First-principles data

| Crystal | Case | Theory | N↑ − N↓ summed over all N atoms [electrons] | N↑ − N↓ summed over all Si atoms [electrons] |
|---|---|---|---|---|
| beta-trisilicon tetranitride | N_Si, +2 charge state, S = 1/2, symmetry close to Cs | PBEsol on HSE06 geometries | 0.97 | 0.03 |